Crystal; Symmetry; Case; Functional; Result
monoclinic VMn4O5; C2/m, monoclinic; temperature: 1200; PET-OMat; "mean linear thermal expansion from 300 K to 1200 K in dynamics under a universal potential 17.8 10⁻⁶/K; largest less least expansion among the cell's axes, from 300 K to 1200 K, in dynamics under a universal potential 1.5 10⁻⁶/K"
monoclinic aluminium phosphate; Cc, monoclinic; temperature: 1200; PET-MAD; mean linear thermal expansion from 300 K to 1200 K in dynamics under a universal potential 3.5 10⁻⁶/K
Rb3GdF6; I4/m; temperature: 1200; PET-OMat; mean linear thermal expansion from 300 K to 1200 K in dynamics under a universal potential 52.2 10⁻⁶/K
monoclinic SnNa4O3; Cc, monoclinic; temperature: 1200; PET-MAD; "mean linear thermal expansion from 300 K to 1200 K in dynamics under a universal potential 29.7 10⁻⁶/K; largest less least expansion among the cell's axes, from 300 K to 1200 K, in dynamics under a universal potential 13.9 10⁻⁶/K"
monoclinic Mo3NbO11; Cm, monoclinic; temperature: 1200; PET-MAD; mean linear thermal expansion from 300 K to 1200 K in dynamics under a universal potential 1.6 10⁻⁶/K